Sr$_{6}$S$_{5}$Se (C2/m) by HSE -> mean distance from S to its 6 nearest neighbours 3.030 Å
Sc$_{4}$SbTeS$_{2}$ (P2/m) by r²SCAN -> mean distance from S to its 6 nearest neighbours 2.625 Å
monoclinic Sc3SeTeS (C2/c, #15) by r²SCAN -> mean distance from S to its 6 nearest neighbours 2.619 Å, mean distance from Te to its 6 nearest neighbours 2.919 Å
In$_{5}$GeSe$_{2}$S$_{2}$ (C2/m) by r²SCAN -> mean distance from S to its 6 nearest neighbours 2.849 Å, mean distance from Se to its 6 nearest neighbours 2.902 Å
Pb8Cd2TeS3Se6 (Pm) by GGA-PBEsol -> mean distance from S to its 6 nearest neighbours 2.919 Å, mean distance from Te to its 6 nearest neighbours 3.131 Å
monoclinic ordered Sn0.5Ge0.5Se0.125S0.125Te0.75 (Pm) by GGA-PBEsol -> mean distance from S to its 6 nearest neighbours 2.857 Å, mean distance from Se to its 6 nearest neighbours 2.904 Å
Y$_{2}$BaSeS$_{2}$ (C2/m) by r²SCAN -> mean distance from S to its 6 nearest neighbours 2.895 Å, mean distance from Se to its 6 nearest neighbours 3.030 Å
SnGe$_{6}$Se$_{3}$S$_{2}$Te$_{2}$ (Imm2) by r²SCAN -> mean distance from S to its 6 nearest neighbours 2.885 Å
Pb4Sn2Mg2Te7S (P1) by HSE -> mean distance from S to its 6 nearest neighbours 2.987 Å
SnPb5SeS5 (Pm) by HSE -> mean distance from S to its 6 nearest neighbours 2.994 Å
Ge$_{6}$TeSe$_{3}$S$_{2}$ (P1) by GGA-PBEsol -> mean distance from S to its 6 nearest neighbours 2.768 Å
La$_{4}$MgCaSe$_{2}$S$_{4}$ (Pm) by r²SCAN -> mean distance from S to its 6 nearest neighbours 2.911 Å, mean distance from Se to its 6 nearest neighbours 2.954 Å
MgCa$_{5}$S$_{6}$ (C2/m) by r²SCAN -> mean distance from S to its 6 nearest neighbours 2.814 Å
Sr$_{6}$Te$_{4}$SSe (C2/m) by HSE -> mean distance from S to its 6 nearest neighbours 3.142 Å, mean distance from Te to its 6 nearest neighbours 3.309 Å
NaLa2TlS4 (P2/m) by GGA-PBEsol -> mean distance from S to its 6 nearest neighbours 2.998 Å
Pt$_{2}$La$_{8}$Se$_{2}$Te$_{3}$S (C2/m) by r²SCAN -> mean distance from S to its 6 nearest neighbours 3.177 Å, mean distance from Te to its 6 nearest neighbours 3.184 Å
Sc6GeTe3S2 (C2) by r²SCAN -> mean distance from S to its 6 nearest neighbours 2.700 Å, mean distance from Te to its 6 nearest neighbours 2.939 Å